Calculated properties

Si, O$_{\mathrm{i}}$–Sb$_{\mathrm{Si}}$ pair, charge +1, atom: Sb with 4 Si at 2.54 to 2.56 Å and 1 O at 3.26 Å, part of the defect by HSE06 ΔSCF on r2SCAN geometries (remark: such values missed their lab check, which had only other elements; one k-point can split like atoms by about 0.3 eV) → ΔE$_B$(Sb 3d) relative to Sb_Si (q = +1) -0.10 eV
an isolated pair of neutral H and Rh atoms, lowest electronic state found, head-on collision, by centre-of-mass energy by scalar-relativistic PBE0 (remark: not checked against measurements) → turning-point distance for a collision energy of 1 eV 1.079 angstrom, turning-point distance for a collision energy of 3 eV 1.011 angstrom, turning-point distance for a collision energy of 10 eV 0.874 angstrom, turning-point distance for a collision energy of 30 eV 0.704 angstrom, turning-point distance for a collision energy of 100 eV 0.509 angstrom, turning-point distance for a collision energy of 300 eV 0.3434 angstrom